DFT-r2SCAN run on LiPuRuRh (F-43m), 99Ru Mössbauer parameters finished: Ru isomer shift relative to Ru metal = -0.43 mm/s, eQV_zz(Ru) = 0.00 mm/s
DFT-r2SCAN run on WCoPt6 (C2/m) finished: Bader partial charge averaged over W sites = 1.46 e, Bader partial charge averaged over Co sites = 0.73 e, Bader partial charge averaged over Pt sites = -0.36 e
r²SCAN+rVV10 run on BaCd2AsP (P3m1) finished: NN Cd–P separation = 2.69 Å, NN Cd–As separation = 2.71 Å, NN Ba–P separation = 3.26 Å
r²SCAN+rVV10 run on BiTeI (P63mc) finished: barycentre of the filled part of the Te 5p band referenced to the valence band edge E_v = -1.91 eV, number of electrons in occupied 5p states per I atom = 5.3, barycentre of the filled part of the I 5p band referenced to the valence band edge E_v = -2.05 eV
DFT-HSE06 run on CsSrCrO4 (P21/m) finished: computed minimum direct band gap = 2.29 eV
DFT-r2SCAN run on Ni2Ge (P4/nmm) finished: reflectivity (450 nm) = 48 %, reflectivity (550 nm) = 60 %, reflectivity (633 nm) = 60 %, reflectivity (650 nm) = 60 %
DFT-r2SCAN run on IrAuZn2 (Cmmm) finished: DOS at E_F = 0.21 per eV per atom
r²SCAN+rVV10 run on C12H8CoCuN8O4 (C2/c) finished: E_form = -0.12 eV/atom
DFT-r2SCAN run on Ti4V2Ga3 (C2/m) finished: highest spin moment in any atom-centred sphere = 1.61 μ_B
r²SCAN+rVV10 run on C12H32N2O9 (C2) finished: stiffness matrix element C46 = -0.7 GPa
DFT-r2SCAN run on Ba2DyBiO6 (Fm-3m) finished: number of electrons in occupied 5p states per Ba atom = 5.9, barycentre of the filled part of the Ba 5p band referenced to the valence band edge E_v = -10.80 eV, number of electrons in occupied 5d states per Dy atom = 1.4, barycentre of the filled part of the Dy 5d band referenced to the valence band edge E_v = -2.22 eV, number of electrons in occupied 6s states per Bi atom = 0.9, barycentre of the filled part of the Bi 6s band referenced to the valence band edge E_v = -8.16 eV
r²SCAN+U+rVV10 run on RbMnAcBr6 (P-31c) finished: Mn-site μ_spin magnitude (incl. SOC) = 4.58 μ_B
r²SCAN+rVV10 run on K2LiUTe4 (P2/m) finished: cell volume per atom = 34.1 Å³/atom
DFT-r2SCAN run on Y3Ir2Cu2Si4 (Immm) finished: plasma energy ħω_p = 3.90 eV, √⟨v_F²⟩ = 4.61 ×10⁵ m/s, ρ_0λ product = 15.8 ×10⁻¹⁶ Ω m², lowest free-carrier plasma energy = 3.79 eV, maximum Drude plasma frequency = 4.05 eV, resistivity × MFP along the best axis = 15.1 ×10⁻¹⁶ Ω m²
DFT-r2SCAN run on Ba5Ga5Sn (P-6m2) finished: computed electronic band gap = 0.00 eV
DFT-r2SCAN run on Rh6IrPt5 (Immm) finished: reflectivity (450 nm) = 76 %, reflectivity (550 nm) = 79 %, reflectivity (633 nm) = 81 %, reflectivity (650 nm) = 81 %
DFT-r2SCAN run on CuPt2Se4 (Fd-3m) finished: partial DOS of Cu 3d states at E_F per eV and Cu atom = 0.13, partial DOS of Pt 5d states at E_F per eV and Pt atom = 0.74, partial DOS of Se 4p states at E_F per eV and Se atom = 0.47
r²SCAN with spin–orbit coupling run on Rb2GaSb2 (Pnma) finished: SOC-induced valence-band spin splitting = 0.00 meV, valence-band spin-splitting constant = 0.00 eV Å, spin splitting Δ_CB = 0.00 meV, spin-splitting coefficient α for conduction electrons = 0.00 eV Å
DFT-r2SCAN run on Sm2Pt3Ge5 (Ibam) finished: Bader partial charge averaged over Sm sites = 1.64 e, Bader partial charge averaged over Pt sites = -1.19 e, Bader partial charge averaged over Ge sites = 0.06 e
DFT-r2SCAN run on Zr10Sn3Sb3 (P-62m) finished: reflectivity (450 nm) = 47 %, reflectivity (550 nm) = 49 %, reflectivity (633 nm) = 51 %, reflectivity (650 nm) = 51 %
r²SCAN+rVV10 shifted to the HSE06 gap run on AgMg2InSe4 (Cm) finished: b-axis refractive index at 589 nm = 2.35, refractive index n for 589 nm light polarised nearly normal to the b–c plane = 2.47, n at 589 nm along the indicatrix axis 8° from the crystallographic c axis = 2.64
r²SCAN+U run on CaNi4O8 (R-3m) finished: number of electrons in occupied 3d states per Ni atom = 8.0, barycentre of the filled part of the Ni 3d band referenced to the valence band edge E_v = -4.02 eV, number of electrons in occupied 2p states per O atom = 4.9, barycentre of the filled part of the O 2p band referenced to the valence band edge E_v = -3.72 eV
DFT-HSE06 run on Na4PbF6 (Cmcm) finished: computed minimum direct band gap = 6.43 eV, computed band-gap energy (incl. SOC) = 5.64 eV, computed minimum vertical band gap in the presence of SOC = 5.86 eV
DFT-r2SCAN run on AlW4S8 (F-43m) finished: N(E_F) including spin-orbit coupling = 0.56 per eV per atom, SOC-corrected cohesive energy = 5.26 eV/atom